DFT results

Within r2SCAN, a (001)-oriented surface of monoclinic MnAu2Ag6 (C2/m) (film thickness 6.0 Å) is found to have a highest spin magnetic moment among all atomic sites of 4.383 Bohr magnetons.

Ag-site Au in orthorhombic AgCu7 (Cmmm) (sublattice concentration 1/4) was studied in PET-MAD-S 1.6 (machine-learned potential), where its substitution energy E_sub equals -0.46 eV.